Computed values

r²SCAN predicts that B at the Si position next to B at the C position (B_Si–B_C) in 4H-silicon carbide (4H, q = 0, sites: C (4 Si at 1.89 Å) and Si (4 C at 1.89–1.90 Å)) (remark: such values missed their lab check) has an initial-state contribution to the Si 2p XPS binding-energy shift from the pristine crystal, averaged over 2 atoms 3.8 Å from the defect centre of 0.15 eV, an initial-state C 1s core-level binding energy shift relative to the pristine crystal, averaged over 2 atoms at 4.0 Å from the defect center (lower value of 2 inequivalent site types at that distance) of 0.09 eV and a C 1s BE shift vs. defect-free bulk in the initial-state approximation (single atom 4.0 Å from the defect centre, higher-valued of 2 environments at this distance) of 0.17 eV.